First-principles data

| compound | space group | system | theory | remark | result |
|---|---|---|---|---|---|
| orthorhombic TiWPt2Al4 | Pmm2 | Zn substituting for Al (site 2 of 4), 1 out of 16 | DFT (PBEsol) | - | ΔE_sub 0.5 eV |
| Fe13Ge3 | Pm-3m | Sb substituting for Ge, 1 in 6 | DFT (PBEsol) | - | ΔE_sub 1.0 eV |
| tetragonal Sc2PdAg (1 1 0) | P4/mmm | film thickness 14.1 Å | DFT (r2SCAN) | doubtful: the k-mesh, or the interpolation on it, may be too coarse | density of states within about 0.2 eV of the Fermi energy 0.737 states/eV per atom |
| tetragonal Tl2HgSiSe4 | I-42m | neutral interstitial H, 32 atoms per supercell, pure elements as reference | DFT (PBEsol) | - | formation energy E_f 1.0 eV |